Simulation summary

tetragonal ZnGeO$_{2}$ in #99 by LAK (remark: doubtful: it includes the strain energy of another functional's geometry) -> formation energy -1.21 eV per atom
orthorhombic Ta$_{7}$ZrSi$_{8}$ in #47 by PBEsol -> formation energy -0.34 eV per atom
Pb3SnZr2O9 in Cmmm by HSE06@PBE -> calculated bandgap energy 3.72 eV
Hg6ZnS7 in I-4m2, at 0.5 GPa by Stillinger-Weber (force field) -> mean atomic volume 24.1 Å3/atom
trigonal ordered Cd$_{0.5}$Hg$_{0.5}$S$_{0.5}$Se$_{0.5}$ in #156, -2% biaxial strain in the (0001) plane by PBEsol -> out-of-plane strain normal to (0001) 1.831 %
Ge4C in I-4m2 by r²SCAN -> mean atomic volume 17.9 Å3/atom
B2 MnNi in Pm-3m, +1.2% biaxial strain in the (110) plane by PBE (remark: not the ground state) -> magnetization M 0.00 μ_B/atom
TlBr, sheet, +3.2% biaxial strain in its plane by LDA -> ionization potential 5.65 eV